r2SCAN+rVV10 gives Si$_{3}$O$_{4}$N$_{2}$H$_{2}$ in I-42d a formation energy per atom of -2.01 eV atom⁻¹.
r2SCAN meta-GGA gives a (201)-oriented Be$_{2}$Y$_{2}$SiO$_{7}$ surface in P-42$_{1}$m a surface energy σ of 1.46 J/m^2.
r2SCAN meta-GGA predicts that Al$_{4}$BeCu$_{22}$ in F-43m has a volume per atom of 11.8 A^3/atom.
r2SCAN+rVV10 gives MgGe$_{2}$Bi$_{2}$ in R-3m a density of 7.60 g/cm^3, an energy relative to competing phases of 251 meV per atom, a cohesive energy of 2.86 eV atom⁻¹ and a DOS at the Fermi level of 0.27 per eV per atom.
r2SCAN meta-GGA gives AlN$_{9}$ in Pm-3m a net spin moment of 0.00 Bohr magnetons per atom.
r2SCAN+U+rVV10 predicts that Fe$_{3}$BiO$_{6}$ in P2$_{1}$2$_{1}$2$_{1}$ has a maximum on-site magnetic moment of 3.94 μ_B, a saturation magnetization of 0.50 T and a FM stabilisation energy against the most favourable competing order of -69 meV per magnetic atom.
DFT (PBEsol) predicts that Fe3Al2 in I4 has a density of 6.18 g/cm^3 and a DOS at the Fermi level of 0.87 per eV per atom.
r2SCAN+rVV10 predicts that CrFe3As3 in P21/m has a formation energy per atom of -0.05 eV atom⁻¹.
r2SCAN+rVV10 gives HgAg$_{2}$Cs$_{2}$As$_{2}$ in C2/m (no spin) a volume per atom of 38.6 A^3/atom.
r2SCAN+rVV10 gives Ge$_{3}$Sb$_{4}$ in P2$_{1}$/m a net spin moment of 0.00 Bohr magnetons per atom.
r2SCAN+U gives Fe2GeO5 in Pbam an energy gain of the lowest magnetic state found (collinear or noncollinear) over the trial's own order of 1.2 meV per magnetic atom, a frozen-geometry noncollinear (NCL) energy gain of 1.8 meV per magnetic atom, a relative spin angle θ for the closest neighbors that are not collinear of 105 degrees, a noncollinear stabilization energy relative to the most stable collinear configuration of 1.2 meV per magnetic atom, an energy lowering from the most stable planar or collinear to a non-coplanar spin structure of 0.0 meV per magnetic atom and a ΔE = E(FM) − E(lowest order, noncollinear included) of 208 meV per magnetic atom.
r2SCAN meta-GGA predicts that a (2-1-12)-oriented Sc$_{4}$Ba$_{3}$O$_{9}$ surface in P-31c has a surface energy σ of 1.15 J/m^2.